Calculated properties

Au2Ni6La4SiGe7 in No. 121, biaxially strained by +2% in the (001) plane by r2SCAN -> (001) out-of-plane strain -1.948 %
Ti2Cr in I4/mmm, +1.5% biaxial strain in the (001) plane by r2SCAN -> (001) out-of-plane strain -1.584 %